Calculated properties

Task: estimate the r2SCAN+SOC result for ordered LiGaSTe0.25Se0.75 (P1) (remark: doubtful: it includes the strain energy of another functional's geometry).
Answer: energy relative to the composition-weighted average of LiGaSTe and LiGaSSe in their Cc forms 5.192 meV per atom